Ga$_{2}$PdRhTi$_{2}$ in P$\bar{6}$m2 by DFT-r2SCAN => EFG tensor eigenvalue V$_{zz}$ for Ti -0.29 ×10²¹ V/m², η$_{Q}$(Ti) 0.00, Ti quadrupolar coupling magnitude 1.75 MHz, highest Ti NQR frequency 0.375 MHz, EFG tensor eigenvalue V$_{zz}$ for Rh 9.23 ×10²¹ V/m², η$_{Q}$(Rh) 0.00